r²SCAN with spin–orbit coupling run on Au2BaGeTe4 (I222), free carriers (electrons) (remark: The undoped crystal's own electrons and holes change the coefficient by 10 μV/K or more up to 10¹⁹ per cm³ at 300 K, up to 10²⁰ at 600 K and up to 10²⁰ at 900 K, and the second set's often at heavier doping and lower temperature too. Those values, of which some even have their sign reversed, hang on the overlap, and on giving electrons and holes the same relaxation time. r2SCAN can close a real gap. HSE06 gives these bands a gap of 0.11 eV) finished: thermopower at 900 K for a doping level of 1e+18 cm⁻³ = 5 μV K⁻¹, thermopower at 900 K for a doping level of 1e+19 cm⁻³ = -3 μV K⁻¹, thermopower at 900 K for a doping level of 1e+20 cm⁻³ = -65 μV K⁻¹, thermopower at 900 K for a doping level of 1e+21 cm⁻³ = -64 μV K⁻¹
r²SCAN with spin–orbit coupling run on HoSF (P4/nmm), electrons finished: thermopower at 900 K for a doping level of 1e+18 cm⁻³ = -528 μV K⁻¹, thermopower at 900 K for a doping level of 1e+19 cm⁻³ = -331 μV K⁻¹, thermopower at 900 K for a doping level of 1e+20 cm⁻³ = -150 μV K⁻¹
HSE06 with spin–orbit coupling run on Al4P6S18 (C2), free carriers (electrons) finished: thermopower at 900 K for a doping level of 1e+18 cm⁻³ = -698 μV K⁻¹, thermopower at 900 K for a doping level of 1e+19 cm⁻³ = -500 μV K⁻¹, thermopower at 900 K for a doping level of 1e+20 cm⁻³ = -304 μV K⁻¹, thermopower at 900 K for a doping level of 1e+21 cm⁻³ = -123 μV K⁻¹
HSE06 with spin–orbit coupling run on CaSrAs2O7 (P-1), free carriers (electrons) finished: thermopower at 900 K for a doping level of 1e+18 cm⁻³ = -541 μV K⁻¹, thermopower at 900 K for a doping level of 1e+19 cm⁻³ = -344 μV K⁻¹, thermopower at 900 K for a doping level of 1e+20 cm⁻³ = -162 μV K⁻¹
HSE06 with spin–orbit coupling run on BiAlS3 (P21/c), holes finished: thermopower at 900 K for a doping level of 1e+18 cm⁻³ = 768 μV K⁻¹, thermopower at 900 K for a doping level of 1e+19 cm⁻³ = 569 μV K⁻¹, thermopower at 900 K for a doping level of 1e+20 cm⁻³ = 372 μV K⁻¹, thermopower at 900 K for a doping level of 1e+21 cm⁻³ = 184 μV K⁻¹
HSE06 with spin–orbit coupling run on Sr4CN4 (Pnma), free carriers (electrons) finished: thermopower at 900 K for a doping level of 1e+18 cm⁻³ = -536 μV K⁻¹, thermopower at 900 K for a doping level of 1e+19 cm⁻³ = -340 μV K⁻¹, thermopower at 900 K for a doping level of 1e+20 cm⁻³ = -156 μV K⁻¹
r²SCAN with spin–orbit coupling run on kalsilite (AlKSiO4) (P63), free carriers (electrons) finished: thermopower at 900 K for a doping level of 1e+18 cm⁻³ = -548 μV K⁻¹, thermopower at 900 K for a doping level of 1e+19 cm⁻³ = -351 μV K⁻¹, thermopower at 900 K for a doping level of 1e+20 cm⁻³ = -167 μV K⁻¹
r²SCAN with spin–orbit coupling run on YSiF7 (P21), holes (remark: The holes are so heavy that they may hop rather than move in bands, which the calculation assumes) finished: thermopower at 900 K for a doping level of 1e+18 cm⁻³ = 983 μV K⁻¹, thermopower at 900 K for a doping level of 1e+19 cm⁻³ = 785 μV K⁻¹, thermopower at 900 K for a doping level of 1e+20 cm⁻³ = 587 μV K⁻¹, thermopower at 900 K for a doping level of 1e+21 cm⁻³ = 389 μV K⁻¹
HSE06 with spin–orbit coupling run on Wadsley–Roth VNb9O25, hole carriers finished: thermopower at 900 K for a doping level of 1e+18 cm⁻³ = 788 μV K⁻¹, thermopower at 900 K for a doping level of 1e+19 cm⁻³ = 590 μV K⁻¹, thermopower at 900 K for a doping level of 1e+20 cm⁻³ = 392 μV K⁻¹, thermopower at 900 K for a doping level of 1e+21 cm⁻³ = 202 μV K⁻¹
r²SCAN with spin–orbit coupling run on Sr4N2S (Cmcm), electrons (remark: The undoped crystal's own electrons and holes change the coefficient by 10 μV/K or more up to 10¹⁸ per cm³ at 900 K, and the second set's often at heavier doping and lower temperature too. Those values hang on the gap, and on giving electrons and holes the same relaxation time. r2SCAN usually makes a gap too narrow. HSE06 gives these bands a gap of 1.32 eV) finished: thermopower at 900 K for a doping level of 1e+18 cm⁻³ = -453 μV K⁻¹, thermopower at 900 K for a doping level of 1e+19 cm⁻³ = -313 μV K⁻¹, thermopower at 900 K for a doping level of 1e+20 cm⁻³ = -142 μV K⁻¹
r²SCAN with spin–orbit coupling run on PdCs2C2 (P-3m1), hole carriers finished: thermopower at 900 K for a doping level of 1e+18 cm⁻³ = 788 μV K⁻¹, thermopower at 900 K for a doping level of 1e+19 cm⁻³ = 589 μV K⁻¹, thermopower at 900 K for a doping level of 1e+20 cm⁻³ = 391 μV K⁻¹, thermopower at 900 K for a doping level of 1e+21 cm⁻³ = 193 μV K⁻¹
r²SCAN with spin–orbit coupling run on Ti4Pd3CaO12 (Im-3), free carriers (electrons) (remark: The undoped crystal's own electrons and holes change the coefficient by 10 μV/K or more up to 10¹⁸ per cm³ at 600 K and up to 10¹⁹ at 900 K, and the second set's often at heavier doping and lower temperature too. Those values hang on the gap, and on giving electrons and holes the same relaxation time. r2SCAN usually makes a gap too narrow. HSE06 gives these bands a gap of 2.12 eV) finished: thermopower at 900 K for a doping level of 1e+18 cm⁻³ = -410 μV K⁻¹, thermopower at 900 K for a doping level of 1e+19 cm⁻³ = -460 μV K⁻¹, thermopower at 900 K for a doping level of 1e+20 cm⁻³ = -415 μV K⁻¹, thermopower at 900 K for a doping level of 1e+21 cm⁻³ = -225 μV K⁻¹
HSE06 with spin–orbit coupling run on Cu3POSe3 (Cm), free carriers (electrons) finished: thermopower at 900 K for a doping level of 1e+18 cm⁻³ = -579 μV K⁻¹, thermopower at 900 K for a doping level of 1e+19 cm⁻³ = -387 μV K⁻¹, thermopower at 900 K for a doping level of 1e+20 cm⁻³ = -224 μV K⁻¹, thermopower at 900 K for a doping level of 1e+21 cm⁻³ = -100 μV K⁻¹
r²SCAN with spin–orbit coupling run on YbI2 (P-3m1), hole carriers (remark: The undoped crystal's own electrons and holes change the coefficient by 10 μV/K or more up to 10¹⁹ per cm³ at 300 K, up to 10²¹ at 600 K and up to 10²¹ at 900 K, and the second set's often at heavier doping and lower temperature too. Those values, of which some even have their sign reversed, hang on the gap, and on giving electrons and holes the same relaxation time. r2SCAN usually makes a gap too narrow. HSE06 gives these bands a gap of 2.43 eV; The holes are so heavy that they may hop rather than move in bands, which the calculation assumes) finished: thermopower at 900 K for a doping level of 1e+18 cm⁻³ = -243 μV K⁻¹, thermopower at 900 K for a doping level of 1e+19 cm⁻³ = -245 μV K⁻¹, thermopower at 900 K for a doping level of 1e+20 cm⁻³ = -257 μV K⁻¹, thermopower at 900 K for a doping level of 1e+21 cm⁻³ = -333 μV K⁻¹
HSE06 with spin–orbit coupling run on beta-MoSi2, free carriers (electrons) finished: thermopower at 900 K for a doping level of 1e+18 cm⁻³ = -3 μV K⁻¹, thermopower at 900 K for a doping level of 1e+19 cm⁻³ = -269 μV K⁻¹, thermopower at 900 K for a doping level of 1e+20 cm⁻³ = -256 μV K⁻¹, thermopower at 900 K for a doping level of 1e+21 cm⁻³ = -122 μV K⁻¹
r²SCAN with spin–orbit coupling run on NbYBa2O6 (I4/m), hole carriers finished: thermopower at 900 K for a doping level of 1e+18 cm⁻³ = 870 μV K⁻¹, thermopower at 900 K for a doping level of 1e+19 cm⁻³ = 671 μV K⁻¹, thermopower at 900 K for a doping level of 1e+20 cm⁻³ = 473 μV K⁻¹, thermopower at 900 K for a doping level of 1e+21 cm⁻³ = 275 μV K⁻¹